Computed values

[PBE] ordered InSb0.5As0.25P0.25 (P-42m): highest zone-centre vibration of the computed cell = 261.7 cm⁻¹, energy of mixing from In4Sb3As and In4AsP3 in the P-43m structure = 25.18 meV/atom
[PBE+D3(BJ)] CO2Si2 (I-4m2): highest zone-centre vibration of the computed cell = 954.6 cm⁻¹